Calculated properties

According to DFT (PBEsol), Nb₂W₃TiC₆ (space group P4mm, tetragonal) has a DOS near E_F (about ±0.4 eV) of 0.408 states/eV per atom.
According to DFT (PBEsol), VCd₁₂ (space group Im-3, cubic) has a DOS near E_F (about ±0.4 eV) of 0.479 states/eV per atom, a spin polarization near the Fermi level of 13.74 % and a maximum site-projected spin moment of 2.198 Bohr magnetons.
According to DFT (PBEsol), Ta6WMo5 (space group Immm) has a DOS near E_F (about ±0.4 eV) of 0.729 states/eV per atom, a G_H of 86.48 GPa, a Young's modulus (Voigt–Reuss–Hill average) of 232.6 GPa, a Poisson's ratio from the Hill-averaged bulk and shear moduli of 0.345, a longitudinal sound velocity v_l (polycrystalline) of 4.964 km s⁻¹ and a shear sound speed (polycrystalline) of 2.417 km s⁻¹.
At the WC level, In₃TiSn₂O₆ (space group C2/m, monoclinic) shows a DOS near E_F (about ±0.4 eV) of 0.195 states/eV per atom.
At the DFT (PBEsol) level, Sc4TiMnCo6 (space group P-3m1) shows a DOS near E_F (about ±0.4 eV) of 0.995 states/eV per atom, a spin polarization near the Fermi level of 2.65 % and a maximum site-projected spin moment of 1.153 Bohr magnetons.
According to DFT (PBEsol), Ba3SrRh2O8 (space group P-3m1) has a DOS near E_F (about ±0.4 eV) of 0.413 states/eV per atom, a spin polarization near the Fermi level of 11.67 % and a maximum site-projected spin moment of 0.379 Bohr magnetons.
According to r2SCAN meta-GGA, FeNi8Au2 (space group C2/m) (on the lattice of FeNi8Cu2) has a DOS near E_F (about ±0.4 eV) of 0.804 states/eV per atom, a spin polarization near the Fermi level of -65.08 % and a maximum site-projected spin moment of 3.003 Bohr magnetons.
At the GAM level, Sr₂HfZrP₄ (space group P2/m, monoclinic) (46% unlike-species pairs, P2/m ordering) shows a DOS near E_F (about ±0.4 eV) of 0.137 states/eV per atom.
According to SG4, La4Sc4Ge4CN (space group Cmmm) has a DOS near E_F (about ±0.4 eV) of 0.502 states/eV per atom.
At the MS0 level, Ti₂Ta₂CoAl₇ (space group Imm2, orthorhombic) shows a DOS near E_F (about ±0.4 eV) of 0.472 states/eV per atom, a spin polarization near the Fermi level of -5.75 % and a maximum site-projected spin moment of 1.571 Bohr magnetons.
At the rVV10 level, Cr₂CdC (space group Cm, monoclinic) (moments aligned in the same direction) shows a DOS near E_F (about ±0.4 eV) of 0.893 states/eV per atom and a spin polarization near the Fermi level of 0.83 %.
According to r2SCAN meta-GGA, Ti₆Al₃C₂N (space group P6₃22, hexagonal) (under biaxial strain of -1.5% in the (0001) plane) has a DOS near E_F (about ±0.4 eV) of 0.408 states/eV per atom, an energy difference ΔE with respect to the unstrained lattice of 6.895 meV atom⁻¹ and a ⟨σ_∥⟩ (tension positive) of -5.070 GPa.
At the r2SCAN meta-GGA level, CoNi2Ag3In6 (space group Pm) shows a DOS near E_F (about ±0.4 eV) of 0.438 states/eV per atom.
According to HSE06+D3(BJ), NbWZr₂S₈ (space group P3m1, trigonal) (P = 1.5 GPa) has a DOS near E_F (about ±0.4 eV) of 0.220 states/eV per atom.
According to DFT (PBEsol), Fe2PdNi5 (space group Pbam) (-1% biaxial strain in the (001) plane) has a DOS near E_F (about ±0.4 eV) of 0.882 states/eV per atom, a spin polarization near the Fermi level of -62.75 %, a maximum site-projected spin moment of 2.909 Bohr magnetons, an energy difference ΔE with respect to the unstrained lattice of 1.940 meV atom⁻¹ and a ⟨σ_∥⟩ (tension positive) of -2.664 GPa.
According to HSEsol, Zr₄S₅Se₂Te (space group P3m1, trigonal) (P = 8 GPa) (remark: doubtful: the average over energy may be far from the value at the Fermi level itself, and can even change the other way) has a DOS near E_F (about ±0.4 eV) of 0.240 states/eV per atom.
At the HSE06 hybrid DFT level, Sc₈Pt₄Cu₂ZnCd (space group P2/m, monoclinic) (under biaxial strain of -1.6% in the (001) plane) shows a DOS near E_F (about ±0.4 eV) of 0.458 states/eV per atom, an energy difference ΔE with respect to the unstrained lattice of 5.839 meV atom⁻¹ and a ⟨σ_∥⟩ (tension positive) of -3.301 GPa.
According to BEEF-vdW, 4Hc-TaSe₂ (+2.25% shear, axes [11-20] and [0001]) has a DOS near E_F (about ±0.4 eV) of 0.660 states/eV per atom, an energy difference ΔE with respect to the unstrained lattice of 0.139 meV atom⁻¹ and a shear stress of 0.078 GPa.
At the DFT (PBEsol) level, Fe₁₃Ge₃ (space group Pm-3m, cubic) (under biaxial strain of -0.75% in the (001) plane) shows a DOS near E_F (about ±0.4 eV) of 0.976 states/eV per atom, a spin polarization near the Fermi level of -0.12 %, a maximum site-projected spin moment of 2.482 Bohr magnetons, an energy difference ΔE with respect to the unstrained lattice of 0.605 meV atom⁻¹ and a ⟨σ_∥⟩ (tension positive) of -1.167 GPa.
According to DFT (PBEsol), Ni₈AgAl₃ (space group P-6m2, hexagonal) (remark: doubtful: the average over energy may be far from the value at the Fermi level itself, and can even change the other way) has a DOS near E_F (about ±0.4 eV) of 0.904 states/eV per atom.
According to v2-sregTM, Cu₄ZnCdO₈ (space group F-43m, cubic) has a DOS near E_F (about ±0.4 eV) of 0.313 states/eV per atom, a spin polarization near the Fermi level of 59.16 % and a maximum site-projected spin moment of 0.940 Bohr magnetons.
At the rev-vdW-DF2 level, CrMoP₂ (space group P-6m2, hexagonal) (19% unlike-species pairs, P-6m2 ordering) shows a DOS near E_F (about ±0.4 eV) of 0.562 states/eV per atom.
According to r2SCAN meta-GGA, In₇N₂P₂Sb₃ (space group R3m, rhombohedral) has a DOS near E_F (about ±0.4 eV) of 0.116 states/eV per atom.
At the r2SCAN meta-GGA level, ordered Ta₃W₀.₅Mo₀.₅ (space group Fmmm, orthorhombic) shows a DOS near E_F (about ±0.4 eV) of 1.053 states/eV per atom.
At the rev-vdW-DF2 level, NbW3S5Te3 (space group P3m1) shows a DOS near E_F (about ±0.4 eV) of 0.310 states/eV per atom.
According to r2SCAN meta-GGA, Co₈InSiAl₆ (space group Fmmm, orthorhombic) (antiferromagnetic order between adjacent (010) planes) has a DOS near E_F (about ±0.4 eV) of 0.401 states/eV per atom and a maximum site-projected spin moment of 0.640 Bohr magnetons.
At the r2SCAN meta-GGA level, Ti₅Pb₃ (space group P6₃/mcm, hexagonal) (at the lattice parameters of Ti₅Sn₃) shows a DOS near E_F (about ±0.4 eV) of 0.911 states/eV per atom.
According to r2SCAN meta-GGA, HfZrSn₂As₂ (space group Pmma, orthorhombic) has a DOS near E_F (about ±0.4 eV) of 0.409 states/eV per atom and an energy relative to the P4mm ordering of -0.656 meV atom⁻¹.
At the r2SCAN meta-GGA level, CoMn (space group P4/mmm) (on the lattice of IrMn) shows a DOS near E_F (about ±0.4 eV) of 0.759 states/eV per atom, a spin polarization near the Fermi level of -28.73 % and a maximum site-projected spin moment of 4.039 Bohr magnetons.
According to r2SCAN+D3(BJ), TiRe₃S₄Se₄ (space group P3m1, trigonal) has a DOS near E_F (about ±0.4 eV) of 0.728 states/eV per atom, a single-crystal elastic constant C11 of 39.27 GPa, a single-crystal elastic constant C12 of 79.18 GPa, a single-crystal elastic constant C13 of 10.87 GPa, a single-crystal elastic constant C33 of 56.75 GPa and a single-crystal elastic constant C44 of 14.10 GPa.
According to DFT (PBEsol), MnCoSn (space group Cmcm, orthorhombic) has a DOS near E_F (about ±0.4 eV) of 0.830 states/eV per atom, a spin polarization near the Fermi level of -16.01 % and a maximum site-projected spin moment of 2.958 Bohr magnetons.
According to r2SCAN+rVV10, InBNSb (space group P3m1, trigonal) has a DOS near E_F (about ±0.4 eV) of 0.153 states/eV per atom.